Calculated properties

When Mg2InSbN4 (Pmn21) (temperature: 300, mass of: Mg, mass: 65.4) is calculated with Boltzmann equation in the hybrid HSE06, with Mg's mass set to 65.4, the proportion of lattice thermal conductivity due to interband phonon tunnelling at 300 K (Boltzmann transport, HSE06, modified mass for one element) is 0.32 %, the HSE06-BTE ratio of four-phonon to total scattering for heat-conducting modes at T = 300 K, with the mass of one atomic species altered is 3.7 %, the Λ_50% of κ_L accumulation (300 K, BTE, HSE06, one element's mass changed) is 215.2 nm, the κ_L along a at 300 K (HSE06 BTE, one element's mass changed) is 54.99 W/(m K), the lattice thermal conductivity along the b axis at 300 K from the Boltzmann transport equation in HSE06 with the atomic mass of one element changed is 40.36 W/(m K) and the HSE06 phonon thermal conductivity in the c direction at 300 K from the Boltzmann transport equation with the mass of one atomic species changed is 51.44 W/(m K).

We ran r²SCAN with spin-orbit coupling on In2GeS (I-42d) and found that its r2SCAN VBM valley splitting is 0.000 meV.